Simulation summary

compound  space group  system  theory  remark  result
TlLuPo₂  R3̄m, #166  -  optB88-vdW  -  compression modulus 33 GPa
La2Ag3InAl4  P-4m2  -  HISS  -  density of states within about 0.4 eV of the Fermi energy 0.362 states/eV per atom
OsRu2Pd4  C2/m  -  r²SCAN  -  mean interatomic distance between osmium and its 12 nearest neighbouring atoms 2.697 Å; mean interatomic distance between ruthenium and its 12 nearest neighbouring atoms 2.710 Å
RbCl2F  Cm  (010) surface, 11.5 Å film  GAM  doubtful: it includes the strain energy of another functional's geometry  specific surface energy 0.1 J/m^2